1. intermetallic ZrTiIr in Imma: vdW-DF2 (remark: doubtful: it includes the strain energy of another functional's geometry) ΔE_f -0.75 eV atom⁻¹
2. strontium carbonate in R3m: revTPSS ΔE_f -2.26 eV atom⁻¹; vs experimental value: SrCO3 (Pnma): formation enthalpy -290.9 kcal/mol (298 K)
3. intermetallic CaScZn4 in Pmmm: r2SCAN+D3(BJ) ΔE_f -0.32 eV atom⁻¹
4. Hf5S in C2/m: MACE-MPA-0 (machine-learned potential) ΔE_f -0.29 eV atom⁻¹
5. intermetallic LaPd2Ga3 in P6/mmm: HSE06 ΔE_f -0.92 eV atom⁻¹
6. NaRbSeO4 in I-4: r2SCAN ΔE_f -1.49 eV atom⁻¹
7. Mo3NbN4 (molybdenum niobium nitride) in I4/mmm: PET-OMAD-S (machine-learned potential) ΔE_f -0.46 eV atom⁻¹
8. intermetallic V2Ga in I4/mmm: PBEsol ΔE_f -0.23 eV atom⁻¹
9. CuSn3O4 (copper tin oxide) in Amm2: HSE06 (remark: doubtful: it includes the strain energy of another functional's geometry) ΔE_f -0.96 eV atom⁻¹
10. intermetallic Au3Ag2In in P-6m2: LDA ΔE_f 0.01 eV atom⁻¹
11. CaHfIr in P4/nmm: PBEsol ΔE_f -0.56 eV atom⁻¹
12. SnCdHg3S5 (tin cadmium mercury sulfide) in R3m: HSE06 ΔE_f -0.32 eV atom⁻¹
13. Sr2ZnO3 in Immm: RPA@r2SCAN ΔE_f -2.43 eV atom⁻¹
14. intermetallic TaMo3 in Fm-3m: PBEsol ΔE_f -0.12 eV atom⁻¹
15. Mg2RuSn in P63/mmc: HSE06 (remark: doubtful: it includes the strain energy of another functional's geometry) ΔE_f -0.22 eV atom⁻¹
16. NaScAg2Cl6 (sodium scandium silver chloride) in R3: AM05 ΔE_f -1.52 eV atom⁻¹